Calculated properties

crystal, case, theory, remark, result
a-InZnO (In:Zn = 1:2), "In atom (bonded to 5 O and 1 H; to 6 O without the defect; 2.10 Å from the defect) at an O vacancy holding two H (charge +2; as one H on metal and a hydroxyl; the missing O was bonded to 1 In and 3 Zn; nearest metals Zn at 1.9 Å, Zn at 2.0 Å, In at 2.2 Å, Zn at 2.2 Å and Zn at 2.8 Å)", r²SCAN, "such values missed their lab check, which had only other elements; a learned potential made the glass", ¹¹⁵In NMR quadrupolar coupling parameter C_Q 130 MHz; electric field gradient asymmetry parameter 0.65
a-InGaO (In:Ga = 2:1), "In atom (with a share of the trapped electrons; neighbours O at 2.14, 2.20 and 2.38 Å; nearest metal In at 3.33 Å; 2.53 Å from the defect) at interstitial H (charge -1; as a hydroxyl; nearest metals Ga at 2.4 Å, In at 2.5 Å, In at 2.7 Å, In at 2.9 Å and In at 3.0 Å)", LAK on r²SCAN geometries, "such values missed their lab check, which had only other elements; a learned potential made the glass; the structure isn't a minimum in HSE06; it may ionize in a larger cell; metals trap two of the electrons, and in HSE06 such forms are almost never as stable as charge +1; the sign means little, as η is near 1", ¹¹⁵In NMR quadrupolar coupling parameter C_Q -271 MHz; electric field gradient asymmetry parameter 0.86
amorphous indium gallium zinc oxide with an atomic ratio of In:Ga:Zn = 3:1:1, "In atom (bonded to 6 O at 2.08 to 2.65 Å), sample 6, generated by quenching, no defect introduced", LAK on r²SCAN geometries, "such values missed their lab check, which had only other elements; a learned potential made the glass", ¹¹⁵In NMR quadrupolar coupling parameter C_Q -251 MHz
amorphous indium gallium zinc oxide with an atomic ratio of In:Ga:Zn = 4:1:1, "In atom (with a share of the trapped electrons; neighbours O at 2.10, 2.13 and 2.14 Å; nearest metal In at 2.74 Å; 3.69 Å from the defect) at interstitial H (charge -1; as a hydroxyl; nearest metals Zn at 2.5 Å, In at 2.5 Å, In at 2.7 Å, In at 2.8 Å and In at 3.0 Å)", r²SCAN, "such values missed their lab check, which had only other elements; a learned potential made the glass; metals trap two of the electrons, and in HSE06 such forms are almost never as stable as charge +1; includes a lasting rearrangement of the glass", ¹¹⁵In NMR quadrupolar coupling parameter C_Q -307 MHz; electric field gradient asymmetry parameter 0.74
amorphous indium gallium zinc oxide with an atomic ratio of In:Ga:Zn = 1:2:1, "In atom (with a share of the trapped electrons; neighbours O at 2.13, 2.19 and 2.25 Å; nearest metal Ga at 2.88 Å; 2.83 Å from the defect) at interstitial H (charge -1; as a hydroxyl; nearest metals Ga at 2.4 Å, Ga at 2.4 Å, In at 2.8 Å, Ga at 2.9 Å and Ga at 3.0 Å)", HSE06 on r²SCAN geometries, "such values missed their lab check, which had only other elements; a learned potential made the glass; it may ionize in a larger cell; metals trap two of the electrons, and in HSE06 such forms are almost never as stable as charge +1; includes a lasting rearrangement of the glass", ¹¹⁵In NMR quadrupolar coupling parameter C_Q -387 MHz; electric field gradient asymmetry parameter 0.17
amorphous In-Ga oxide (In:Ga = 1:1), "In atom (bonded to 5 O; to 6 O without the defect; 4.00 Å from the defect) at an O vacancy (charge +2; the missing O was bonded to 2 In and 2 Ga; nearest metals Ga at 2.0 Å, Ga at 2.1 Å, In at 2.4 Å, In at 2.5 Å and Ga at 3.2 Å)", LAK on r²SCAN geometries, "such values missed their lab check, which had only other elements; a learned potential made the glass", ¹¹⁵In NMR quadrupolar coupling parameter C_Q -293 MHz
amorphous In-Ga oxide (In:Ga = 3:1), "In atom (bonded to 6 O; 2.60 Å from the defect) at interstitial H (charge +1; as a hydroxyl; nearest metals In at 2.4 Å, In at 2.6 Å, In at 2.6 Å, In at 2.8 Å and In at 2.9 Å)", HSE06 on r²SCAN geometries, "such values missed their lab check, which had only other elements; a learned potential made the glass", ¹¹⁵In NMR quadrupolar coupling parameter C_Q -122 MHz
amorphous In-Zn oxide (In:Zn = 1:3), "In atom (bonded to 5 O; 2.45 Å from the defect) at interstitial H (charge -1; as a hydroxyl; nearest metals In at 2.4 Å, In at 2.5 Å, Zn at 2.6 Å, Zn at 2.8 Å and In at 3.0 Å)", r²SCAN, "such values missed their lab check, which had only other elements; a learned potential made the glass; it may ionize in a larger cell; metals trap two of the electrons, and in HSE06 such forms are almost never as stable as charge +1", ¹¹⁵In NMR quadrupolar coupling parameter C_Q -165 MHz; electric field gradient asymmetry parameter 0.86